Within optB88-vdW//rev-vdW-DF2, the reaction CH3CH(CH3)OH* → CH3C(CH3)OH* + H* on Mo(110) precovered with 1.7 PhEt per nm² (1.75 nm² cell, PhEt: ethylbenzene) (remark: the same calculation in rev-vdW-DF2 missed its lab check on clean surfaces' barriers; the search may have missed a lower arrangement of the layer; the clean surface's cell may differ in width) is found to have an energy of the transition state less that on the clean surface, both relative to the gas of 0.26 eV.